First-principles data

* HfZrO4 (space group Pc), N on O's site next to N on O's site, an ordered alloy, in its lowest form at each charge: HSE06 (remark: the spin is unsure; the supercell may bias an open shell's anisotropy; its two charges lie on unlike sites or axes; not checked against measurements) (+3/+2) charge transition level above the VBM at -1.5% hydrostatic volume change 1.895 eV, (+3/+2) charge transition level above the VBM at +1.5% hydrostatic volume change 2.077 eV, Fermi level above EV at which the stable charge state changes between +3 and +2, with -2% biaxial strain in the (001) plane 1.737 eV, Fermi level above EV at which the stable charge state changes between +3 and +2, with +2% biaxial strain in the (001) plane 2.356 eV, ε(+3/+2) − E_VBM under [100] uniaxial stress at -1% strain 1.872 eV, ε(+3/+2) − E_VBM under [100] uniaxial stress at +1% strain 2.091 eV
* wurtzite AlN, Mg-Ge pair (Mg_{Al}–Ge_{Al}), lowest-energy configuration for each charge state: HSE06 (remark: its two charges lie on unlike sites or axes; not checked against measurements) (+1/0) charge transition level above the VBM at -1.5% hydrostatic volume change 0.214 eV, (+1/0) charge transition level above the VBM at +1.5% hydrostatic volume change 0.244 eV, Fermi level above EV at which the stable charge state changes between +1 and 0, with -2% biaxial strain in the (001) plane 0.292 eV, Fermi level above EV at which the stable charge state changes between +1 and 0, with +2% biaxial strain in the (001) plane 0.149 eV, thermodynamic transition level (+1/0) relative to the valence band maximum, uniaxial stress along [100] giving -1% strain, energetically preferred orientation 0.244 eV, thermodynamic transition level (+1/0) relative to the valence band maximum, uniaxial stress along [100] giving +1% strain, energetically preferred orientation 0.210 eV
* monoclinic HfO₂, Sn-Al pair (Sn_{Hf}–Al_{Hf}), lowest-energy configuration for each charge state: HSE06 (remark: not checked against measurements) (-1/-3) charge transition level above the VBM at -1.5% hydrostatic volume change 4.630 eV, (-1/-3) charge transition level above the VBM at +1.5% hydrostatic volume change 4.335 eV, Fermi level above EV at which the stable charge state changes between -1 and -3, with -2% biaxial strain in the (001) plane 4.850 eV, Fermi level above EV at which the stable charge state changes between -1 and -3, with +2% biaxial strain in the (001) plane 4.133 eV, ε(-1/-3) − E_VBM under [100] uniaxial stress at -1% strain 4.569 eV, ε(-1/-3) − E_VBM under [100] uniaxial stress at +1% strain 4.375 eV
* alpha-Al₂O₃, Os-for-Al substitution, lowest-energy configuration for each charge state: HSE06 (remark: the supercell may bias an open shell's anisotropy; not checked against measurements) (0/-1) charge transition level above the VBM at -1.5% hydrostatic volume change 4.975 eV, (0/-1) charge transition level above the VBM at +1.5% hydrostatic volume change 4.909 eV, Fermi level above EV at which the stable charge state changes between 0 and -1, with -2% biaxial strain in the (001) plane 4.918 eV, Fermi level above EV at which the stable charge state changes between 0 and -1, with +2% biaxial strain in the (001) plane 4.687 eV, thermodynamic transition level (0/-1) relative to the valence band maximum, uniaxial stress along [100] giving -1% strain, energetically preferred orientation 4.941 eV, thermodynamic transition level (0/-1) relative to the valence band maximum, uniaxial stress along [100] giving +1% strain, energetically preferred orientation 4.900 eV
* beta-Ga₂O₃, Zn-S pair (Zn_{Ga}–S_{O}), lowest-energy configuration for each charge state: HSE06 (remark: its two charges lie on unlike sites or axes; not checked against measurements) (+1/-1) charge transition level above the VBM at -1.5% hydrostatic volume change 1.991 eV, (+1/-1) charge transition level above the VBM at +1.5% hydrostatic volume change 1.981 eV, Fermi level above EV at which the stable charge state changes between +1 and -1, with -2% biaxial strain in the (001) plane 2.012 eV, Fermi level above EV at which the stable charge state changes between +1 and -1, with +2% biaxial strain in the (001) plane 1.860 eV, ε(+1/-1) − E_VBM under [100] uniaxial stress at -1% strain 2.001 eV, ε(+1/-1) − E_VBM under [100] uniaxial stress at +1% strain 1.966 eV
* alpha-quartz SiO₂ (space group P3₂21, No. 154), Zr-N pair (Zr_{Si}–N_{O}), lowest-energy configuration for each charge state: HSE06 (remark: the pair may not be bound; the supercell may bias an open shell's anisotropy; depends on the cell's size; not checked against measurements) (+1/0) charge transition level above the VBM at -1.5% hydrostatic volume change 1.765 eV, (+1/0) charge transition level above the VBM at +1.5% hydrostatic volume change 1.640 eV, Fermi level above EV at which the stable charge state changes between +1 and 0, with -2% biaxial strain in the (001) plane 1.711 eV, Fermi level above EV at which the stable charge state changes between +1 and 0, with +2% biaxial strain in the (001) plane 1.632 eV, thermodynamic transition level (+1/0) relative to the valence band maximum, uniaxial stress along [100] giving -1% strain, energetically preferred orientation 1.734 eV, thermodynamic transition level (+1/0) relative to the valence band maximum, uniaxial stress along [100] giving +1% strain, energetically preferred orientation 1.724 eV
* HfSiO₄ (space group I4₁/amd, No. 141), vacancy-N pair (V_{O}–N_{O}), lowest-energy configuration for each charge state: HSE06 (remark: the supercell may bias an open shell's anisotropy; its two charges lie on unlike sites or axes; not checked against measurements) (+2/+1) charge transition level above the VBM at -1.5% hydrostatic volume change 1.885 eV, (+2/+1) charge transition level above the VBM at +1.5% hydrostatic volume change 1.969 eV, Fermi level above EV at which the stable charge state changes between +2 and +1, with -2% biaxial strain in the (001) plane 1.804 eV, Fermi level above EV at which the stable charge state changes between +2 and +1, with +2% biaxial strain in the (001) plane 2.002 eV, thermodynamic transition level (+2/+1) relative to the valence band maximum, uniaxial stress along [100] giving -1% strain, energetically preferred orientation 1.957 eV, thermodynamic transition level (+2/+1) relative to the valence band maximum, uniaxial stress along [100] giving +1% strain, energetically preferred orientation 2.003 eV